First-principles data

| Compound | Space group | Functional | Result |
|---|---|---|---|
| PtNa2RbF8 | P2/m | r2SCAN shifted to the HSE06 gap | refractive index at 589 nm (at 5° from c) 1.47; refractive index at 589 nm (along b) 1.50; refractive index at 589 nm (nearly perpendicular to the bc plane) 1.60 |
| AlMnNi2 | Fm-3m | r2SCAN meta-GGA | net magnetic moment 1.20 μB/atom |
| Mg5Ba | F-43m | r2SCAN meta-GGA | unscreened plasma energy of free electrons 4.64 eV; lowest plasmon 9.59 eV; plasmonic quality −ε1/ε2 at 633 nm 1.6; sunlight absorbed by an opaque piece 22 %; daylight through a 10 nm film 29 %; mean interband ε2 from 800 to 2500 nm 49 |
| Zn2Cu10Y | Fmmm | r2SCAN meta-GGA | field gradient Vzz (Y) 0.76 ×10²¹ V/m²; field gradient's asymmetry (Y) 0.59; field gradient Vzz (Zn) -2.83 ×10²¹ V/m²; field gradient's asymmetry (Zn) 0.00; quadrupole coupling size (Zn) 8.35 MHz; highest NQR line (Zn) 2.51 MHz |
| RhFeTa2 | P4/mmm | r2SCAN meta-GGA | magnetisation 0.046 T; spin polarisation at Fermi level 9 % |
| MnCsCl4 | C2/m | r2SCAN+U+rVV10 | formation energy -1.60 eV/atom |
| Rh2La3B2N3 | I4/mmm | r2SCAN meta-GGA | permittivity at 633 nm (ε1) 11; permittivity at 633 nm (ε2) 8.7 |
| holmium(III) sulfide | P21/m | r2SCAN shifted to the HSE06 gap | refractive index at 589 nm (along c) 2.56; refractive index at 589 nm (along b) 2.59; refractive index at 589 nm (perpendicular to the bc plane) 2.61 |
| ZnZr2Si | P21/m | r2SCAN meta-GGA | mean interband ε2 from 800 to 2500 nm 22 |
| W3MnLi4O12 | P2 | HSE06 hybrid DFT | sizes of the largest moments within atomic spheres (Mn) 4.15 μB |
| ScHf3C2S2 | P3m1 | r2SCAN meta-GGA | volume 15.0 Å³/atom |
| Zn2Pt2Ti | Cmmm | r2SCAN meta-GGA | width of hyperbolic range 0.00 eV; mean interband ε2 from 800 to 2500 nm 30 |
| Mn3Rb6Br14 | P3 | r2SCAN+U+rVV10 | mean Bader charge (Rb) 0.85 e; mean Bader charge (Mn) 1.35 e; mean Bader charge (Br) -0.65 e |
| InNaF4 | P31 | r2SCAN meta-GGA | nearest neighbours (In–F) 2.07 Å; nearest neighbours (Na–F) 2.31 Å |
| Pd4La3Si4 | Immm | r2SCAN meta-GGA | interband ε2 (3 eV) 9.4; interband ε2 (5 eV) 7.3 |
| RuBiY2O8 | Cmmm | r2SCAN meta-GGA | largest spin moment within a sphere 0.57 μB |